| formula | symmetry | case | functional | Seebeck coefficient (1e+18 cm⁻³ doping, 300 K) [μV K⁻¹] | Seebeck coefficient (1e+19 cm⁻³ doping, 300 K) [μV K⁻¹] | Seebeck coefficient (1e+20 cm⁻³ doping, 300 K) [μV K⁻¹] | Seebeck coefficient (1e+21 cm⁻³ doping, 300 K) [μV K⁻¹] |
|---|---|---|---|---|---|---|---|
| K2PtBr4 (potassium tetrabromoplatinate(II)) | P4/mmm | holes | HSE06 + spin-orbit coupling | 634 | 437 | 245 | 92 |
| K2PtCl4 (potassium tetrachloroplatinate) | P4/mmm | electrons | r²SCAN + spin-orbit coupling | -538 | -342 | -161 | -48 |